{"formula": "reaction CuO(dmap)* → CuO* + dmap* on Cu(111)", "case": "dmap: 1-dimethylamino-2-propoxide", "xc": "rev-vdW-DF2", "length of the breaking Cu-N bond in the transition state [Å]": 2.98, "modulus of the imaginary harmonic frequency of the transition structure on a rigid slab [cm^-1]": 45, "net charge on the adsorbate at the saddle point (Bader partitioning) [e]": -1.23, "ZPE correction to E_a,fwd [eV]": -0.06}
{"formula": "amorphous oxide with a metal composition of In:Ga:Zn = 3:1:2", "case": "In atom (bonded to 6 O at 2.07 to 2.39 Å), quenched, defect-free, sample ID 5", "xc": "r2SCAN with semicore states", "remark": "such values missed their lab check, which had only other elements; a learned potential made the glass", "C_Q(¹¹⁵In) [MHz]": -242}
{"formula": "zinc-blende aluminium arsenide", "sg": "F-43m, #216", "case": "interstitial Fe, neutral charge state, spin moment 2 μ_B, defect density 1×10²⁰ cm⁻³", "xc": "r2SCAN + T-matrix and Boltzmann transport", "remark": "this method missed its lab check; leaves out scattering by the defect's spin or reorientation", "average rate of phonon scattering by defects at 0.5 THz [ns⁻¹]": 0.013, "average rate of phonon scattering by defects at 1 THz [ns⁻¹]": 0.25, "average rate of phonon scattering by defects at 1.5 THz [ns⁻¹]": 1.7, "average rate of phonon scattering by defects at 2 THz [ns⁻¹]": 8.3, "average rate of phonon scattering by defects at 3 THz [ns⁻¹]": 34, "average rate of phonon scattering by defects at 4 THz [ns⁻¹]": 47}
{"formula": "aqueous complexation reaction [SnF3(H2O)3]⁺ + F⁻ = [SnF4(H2O)2]⁰ + H2O", "xc": "LC-ωPBE-D3(BJ)/SMD//B3LYP-D4 with no outer waters", "remark": "the same calculation in ωB97M-V/SMD missed its lab check; the method's mean absolute error on like measurements is 8.8 log units", "log stability constant (log₁₀ K) at 25 °C": 23.8}
{"formula": "gas-phase ion-pair formation e⁻ + Hf(NMe2)(OH) → Hf(OH)⁺ + NMe2⁻ + e⁻", "xc": "PBE0-D3(BJ)//ωB97X-D3(BJ)", "remark": "not checked against measurements", "thermodynamic energy threshold E_thr at 0 K [eV]": 9.83}
{"formula": "amorphous oxide with a metal composition of In:Ga:Zn = 1:3:2", "case": "O atom (bonded to 3 Ga; 2.69 Å from the defect) at an O vacancy holding one H (charge +1; as H on metal; the missing O was bonded to 1 In and 3 Ga; nearest metals Ga at 1.6 Å, Ga at 2.3 Å, In at 2.4 Å, Ga at 2.5 Å and Ga at 3.1 Å)", "xc": "r²SCAN", "remark": "such values missed their lab check; a learned potential made the glass", "¹⁷O QCC (C_Q) [MHz]": 6.21, "EFG asymmetry parameter η": 0.25}
{"formula": "Ta2N", "sg": "P-31m", "case": "Cl trapped at a vacancy of Ta, Cl next to 5 Ta and 4 N, including the vacancy's formation, Cl taken from Cl2 gas, removed Ta referred to the pure element", "xc": "PBEsol on rescaled r2SCAN geometries", "remark": "not checked against measurements", "solution energy without ZPE correction [eV]": 3.12, "ZPE-corrected solution energy (ZPE from r2SCAN) [eV]": 3.15}
{"formula": "trimolybdenum silicide (Mo3Si)", "sg": "Pm-3n, #223", "case": "free-standing wire, 0.42 nm across and running along [111],, 8 atoms per unit cell, composition Mo6Si2, T = 300 K, transport along the wire axis", "xc": "RPBE on rescaled r2SCAN geometries", "remark": "not checked against measurements; partly reconstructed from the ideal cut", "ballistic conductance at -0.2 eV relative to the Fermi level [G₀]": 0.101, "ballistic conductance at -0.1 eV relative to the Fermi level [G₀]": 0.0023, "ballistic conductance at +0.1 eV relative to the Fermi level [G₀]": 0.0043, "ballistic conductance at +0.2 eV relative to the Fermi level [G₀]": 0.172}
{"formula": "amorphous oxide with a metal composition of In:Ga:Zn = 2:1:2", "case": "O atom (bonded to 2 Ga and 1 Zn at 1.86 to 1.99 Å), quenched, defect-free, sample ID 1", "xc": "r2SCAN with semicore states", "remark": "such values missed their lab check; a learned potential made the glass; the sign means little, as η is near 1", "¹⁷O QCC (C_Q) [MHz]": 3.97}
{"formula": "amorphous oxide with a metal composition of In:Ga:Zn = 2:2:1", "case": "O atom (bonded to 3 In and 1 Zn; 3.77 Å from the defect) at interstitial H (charge -1; as H on metal; nearest metals Ga at 1.8 Å, Zn at 1.9 Å, In at 2.0 Å, Ga at 3.3 Å and Zn at 3.7 Å)", "xc": "r²SCAN", "remark": "not checked against measurements; a learned potential made the glass; usually not the lowest form at this charge; without the cell's charged background, about 0.2 eV higher per unit of positive charge; with the core hole its sign may differ", "O 1s XPS binding energy shift (initial-state approximation) referenced to the mean of all O sites in the defect-free film [eV]": 0.26, "O 1s binding energy shift in the initial-state approximation, relative to the same atom without the defect [eV]": -0.07}
{"formula": "the gas-phase reaction Hf(iBu)(NMe2)3 → Hf(NMe2)3 + iBu", "xc": "PBE0-D3(BJ)", "R(Hf-C_LG) in the reactant, LG = leaving group [Å]": 2.247, "total WMBO to the leaving ligand": 0.77, "relaxed force constant (1/compliance constant) of the scissile bond [N/m]": 171, "QTAIM charge of the leaving ligand in the reactant [e]": -0.60, "vertical electronic dissociation energy (unrelaxed fragments) [kJ mol⁻¹]": 362}
{"formula": "Ge(110) surface with H termination", "case": "reaction H* + H* → H2(g) (recombinative desorption) at two top atoms that surface each other across a trough (Ge-H and Ge-H), 1.36 nm² surface cell", "xc": "r2SCAN+rVV10", "remark": "not checked against measurements", "ΔE_rxn (separated products) [eV]": 1.65, "E_rxn, adsorbed final state, no desorption [eV]": 1.63, "energy of desorption of the gaseous product [eV]": 0.02}
{"formula": "gaseous SiF2(SH)⁻", "case": "singlet, anion of: difluoro(sulfanyl)silicon", "xc": "ωB97X-D3(BJ)", "ZPE [eV]": 0.379, "lowest harmonic frequency [cm^-1]": 41, "maximum harmonic wavenumber ν̃_max [cm^-1]": 2761}
{"formula": "indium gallium zinc oxide (InGaZnO4)", "sg": "P2/m, #10", "case": "interstitial N, Ga and Zn ordered in rows, charge +3, C1 symmetry, local vibrational mode: the 2nd highest of 3 found about its light atoms, mainly a stretch of O-N", "xc": "RPBE at r2SCAN's lattice", "remark": "its lab check passed, but had no case like this; further local modes may be missing", "ω_harm [cm^-1]": 1144}
{"formula": "non-crystalline In-Zn oxide of metal composition In:Zn = 1:3", "case": "Zn atom (bonded to 4 O; 2.91 Å from the defect) at interstitial H (charge -1; as a hydroxyl; nearest metals Zn at 2.6 Å, In at 2.7 Å, In at 2.8 Å, Zn at 2.9 Å and Zn at 2.9 Å)", "xc": "r²SCAN", "remark": "such values missed their lab check; a learned potential made the glass; it may ionize in a larger cell; metals trap two of the electrons, and in HSE06 such forms are almost never as stable as charge +1", "⁶⁷Zn NQCC (C_Q) [MHz]": -17.9, "EFG asymmetry parameter η": 0.70}
{"formula": "elementary step CH2C(CH)C(CH2)O* + * → CH2C(C)C(CH2)O* + H* on Ru(10-11)", "xc": "harmonic transition-state theory on RPBE//rev-vdW-DF2", "log10(k_f/s⁻¹) at 200 °C": 8.6, "log10(k_f/s⁻¹) at 300 °C": 9.5, "log10(k_f/s⁻¹) at 400 °C": 10.1, "log₁₀(k_−1/s⁻¹), reverse step, per site with θ = 1 for each reacting adsorbate, T = 300 °C": 5.4}
{"formula": "a-Si3N4 with 4.3 NH2/nm² and 4.3 NH/nm²", "case": "reaction [C4H8O]* + Ru(chd)(CO)3 → [C4H8O]Ru(chd)(CO)2* + CO (Ru(chd)(CO)3 = tricarbonyl(1,3-cyclohexadiene)ruthenium) at a full inhibitor layer of butanal (bound by butanal → C4H8O*; 0.9 per nm²), 1.16 nm² supercell, gas pressure 10 Pa", "xc": "transition-state theory on ωB97M-V//r2SCAN+rVV10", "remark": "not checked against measurements; a structure isn't fully relaxed; from a constrained structure, not a true saddle; its edge-sharing tetrahedra may be unusually reactive; one patch of a glass that a learned potential made; the final products' energy is unknown; the slab has a lower form; with estimated vibrations", "common logarithm of the net per-site reaction rate in s⁻¹ at 150 °C, competition from other reactions ignored": -41.6, "common logarithm of the net per-site reaction rate in s⁻¹ at 250 °C, competition from other reactions ignored": -33.9, "common logarithm of the net per-site reaction rate in s⁻¹ at 350 °C, competition from other reactions ignored": -28.6}
{"formula": "(0001)-oriented wurtzite AlN between shorted (110)-oriented molybdenum electrodes", "case": "10 cation layers, mismatch taken up by straining the bcc Mo, abrupt interfaces, no domain walls", "xc": "PBEsol on r2SCAN+rVV10 geometries", "remark": "the same calculation in r2SCAN+rVV10 missed its lab check; includes any change in the interface's bonding", "n-type Schottky barrier for P away from the electrode relative to P toward it [eV]": -0.60}
{"formula": "a-SiO2 slab with 4.1 surface OH per nm²", "case": "reaction O-H* + Ru(EtCp)(NC4H4) → O-Ru(NC4H4)* + EtCpH (Ru(EtCp)(NC4H4) = (ethylcyclopentadienyl)(pyrrolyl)ruthenium), 1.45 nm² supercell", "xc": "optB88-vdW//r2SCAN+rVV10", "remark": "not checked against measurements; one patch of a glass that a learned potential made; the reference surface relaxed to a lower form; the slab has a lower form", "energy of the adsorbed products relative to the separated reactants [eV]": -0.31, "E(separated products) − E(separated reactants) [eV]": 2.01, "reaction energy including product desorption, relative to the separated reactants, with the surface annealed [eV]": 1.46, "energy required to desorb the gaseous product [eV]": 2.32}
{"formula": "clean Si(100)-p(2×2) with buckled dimers", "case": "Si atom (in C6H15O3Si; bonded to H and 3 O) of reacted Si(OEt)4 (split into C6H15O3Si (on Si) and C2H5O (on Si)), adsorption density 0.85 nm⁻²", "xc": "r2SCAN+rVV10", "remark": "other products may be lower", "bonded Si–H distance [Å]": 1.47, "shortest Si–O bond length [Å]": 1.61, "longest Si-O bond distance [Å]": 1.73, "z − z(top heavy atom of the adsorbate-free surface) [Å]": 2.5}
{"formula": "a shorted capacitor of polar (Pca21) Hf0.5Zr0.5O2 (001) on Ti-ended TiN(111) and under W(110)", "case": "8 cation planes thick, ordered alloy, rock-salt TiN and bcc W strained to fit the film, abrupt single-domain model, polarization counted from cubic fluorite", "xc": "RPBE on r2SCAN+rVV10 geometries", "remark": "not checked against measurements; such voltages were far off in lab checks, mostly with the wrong sign", "built-in bias from the top-minus-bottom electron barrier difference at zero electric displacement [V]": 0.74}
{"formula": "clean W(110) surface", "case": "pentakis(dimethylamido)tantalum adsorbed on a full inhibitor layer of acetylacetone (enol) (bound by Hacac → C5H7O2* + ½ H2; 2.7 per nm²), less one molecule per cell,, 1.48 nm² supercell, gas pressure 10 Pa", "xc": "transition-state theory on optB88-vdW//r2SCAN+rVV10", "remark": "not checked against measurements; with estimated vibrations", "common logarithm of the fraction of sites occupied by the intact molecule at equilibrium at 250 °C, disregarding reactions": -5.2}
{"formula": "gaseous RhOCl", "case": "name: chlorooxorhodium", "xc": "r2SCAN-D4//ωB97X-D3(BJ)", "remark": "not checked against measurements; a ground state's spin is unsure", "IP_ad [eV]": 9.77}
{"formula": "H-terminated Si0.5Ge0.5(100)-(2×1) (one H per dimer atom)", "case": "reaction Si-H* + HfCl4 → Si-Cl* + HfHCl3, 1.22 nm² supercell, gas pressure 10 Pa", "xc": "transition-state theory on r2SCAN+rVV10", "remark": "this method missed its lab check on sticking probabilities; one random arrangement of the alloy", "common logarithm of the net per-site reaction rate in s⁻¹ at 150 °C, competition from other reactions ignored": -9.1, "common logarithm of the net per-site reaction rate in s⁻¹ at 250 °C, competition from other reactions ignored": -7.2, "common logarithm of the net per-site reaction rate in s⁻¹ at 350 °C, competition from other reactions ignored": -6.1, "common logarithm of the net per-site reaction rate in s⁻¹ at 450 °C, competition from other reactions ignored": -5.3}
{"formula": "wurtzite gallium mononitride", "sg": "P6_3mc, #186", "case": "interstitial Ti, charge +2, spin 1, about C3v symmetry, nucleus: Ti with 6 N at 2.12 to 2.34 Å and 6 Ga at 2.34 to 2.65 Å, part of the defect and with the most spin", "xc": "PBEsol on HSE06 geometries", "remark": "transition-metal guests' couplings missed their lab check; much of the isotropic part may be the PAW potential's error; the orbital term is left out, and may be large", "isotropic part of the ⁴⁷Ti hyperfine tensor [MHz]": 22.5}
{"formula": "regular Si-Si bond with added H near the SiO2/Si(001) interface (model 3)", "case": "depth in Si = 1.6 Å, relative to interface 1", "xc": "HSE", "remark": "one site in one model; the passivant doesn't stay bonded at the defect; the defect moves or rebonds away from this site", "net spin moment, q = 0 [Bohr magnetons]": 1, "distance from the H atom to its nearest bonded neighbor, Si, in the 0 charge state [Å]": 1.46, "IAO-based partial atomic charge on H at total charge 0 [e]": -0.22, "largest Hirshfeld-projected spin on any one atom, an Si atom, charge state 0 [Bohr magnetons]": 0.53}
{"formula": "gas-phase reaction SiH2(OH2)⁻ (weakly bound complex) → SiH2⁻ + H2O", "xc": "ωB97M-V//ωB97X-D3(BJ)", "remark": "not checked against measurements", "dissociation energy D_0 [eV]": 0.43}
{"formula": "amorphous carbon-doped silicon oxide (SiCOH) with a methyl/Si molar ratio of one third (represented by Si30C10O55H30)", "case": "reaction Si-CH3 + HF → Si-F + CH4 of one molecule with one Si-CH3 bond, transition state of attack on Si bonded to 3 O and 1 C, at one 1.83 Å bond chosen for a low-energy TS, the leaving C linked to 3 H and 1 Si with angles of 109°, 111° and 113° to that bond", "xc": "r2SCAN+rVV10", "remark": "the glass is a bond-switching model", "imaginary-mode wavenumber with the rest of the host held rigid [cm^-1]": 711, "Si(attacked)–C(leaving) distance [Å]": 2.06, "Si···F separation of the attacked centre and the guest molecule's F [Å]": 1.95, "r(F_mol···H_transferred) [Å]": 1.22, "interatomic distance between the departing C and the migrating H [Å]": 1.31}
{"formula": "amorphous oxide with a metal composition of In:Ga:Zn = 2:1:1", "case": "Ga atom (bonded to 4 O at 1.81 to 1.87 Å), quenched, defect-free, sample ID 3", "xc": "r2SCAN with semicore states", "remark": "such values missed their lab check; a learned potential made the glass", "gallium-71 quadrupolar coupling C_Q [MHz]": 12.9}
{"formula": "amorphous In-Ga-Zn oxide (In:Ga:Zn = 1:1:2)", "case": "In atom (neighbours O at 2.08, 2.12, 2.12, 2.14 and 2.57 Å; nearest metal Zn at 3.08 Å; 4.21 Å from the defect) at an O vacancy (charge +1; the missing O was bonded to 1 In, 1 Ga and 2 Zn; nearest metals Zn at 1.7 Å, Zn at 2.0 Å, In at 2.3 Å, Ga at 2.9 Å and Ga at 3.7 Å)", "xc": "LAK on r2SCAN geometries", "remark": "not checked against measurements; a learned potential made the glass; the isotropic part lacks core polarization; this form is never the stable one in HSE06", "isotropic hyperfine parameter a for In-115 [MHz]": 60.0, "smallest-magnitude principal value of the ¹¹⁵In hyperfine tensor [MHz]": 58.9, "¹¹⁵In hyperfine interaction along the principal axis of second-strongest coupling [MHz]": 59.2, "¹¹⁵In hyperfine coupling tensor principal component (largest in magnitude) [MHz]": 62.0}
{"formula": "4H-SiC (space group P6₃mc) in which P replaces 6.25% of the Si atoms (3.0×10²¹ cm⁻³)", "case": "neutral dopant in a periodic supercell, quasi-cubic site with 4 C neighbors, undoped r2SCAN lattice parameters, 3m site symmetry, without SOC", "xc": "TASK on r2SCAN geometries", "remark": "the same calculation in HSE06 missed its lab check; another form is close in energy, and other methods may prefer it", "calculated band gap change of the undoped host at the same electron concentration in a jellium background [eV]": -0.077, "electron effective mass from the plasma frequency (undoped host in jellium, same n) [m_0]": 0.489, "unscreened plasma frequency of the undoped host with the same number of electrons in a jellium background [eV]": 2.92}
{"formula": "non-crystalline Ga-Zn oxide of metal composition Ga:Zn = 2:1", "case": "Ga atom (bonded to 4 O; 2.36 Å from the defect) at interstitial H (charge +1; as a hydroxyl; nearest metals Zn at 2.3 Å, Ga at 2.4 Å, Zn at 2.6 Å, Zn at 2.8 Å and Ga at 3.1 Å)", "xc": "HSE06 on r2SCAN geometries", "remark": "such values missed their lab check; a learned potential made the glass", "gallium-71 quadrupolar coupling C_Q [MHz]": 17.5}